Computed values

When monoclinic AlAs3Te6 (Cm) (gap: HSE06, wavelength: 2000, thickness: 500) is calculated with r2SCAN with independent particles and HSE06's gap, at 2000 nm, the real part of the refractive index at 2000 nm (provided the direct gap exceeds the photon energy) is 4.87 and the birefringence at 2000 nm (if below the direct band gap) is 1.238.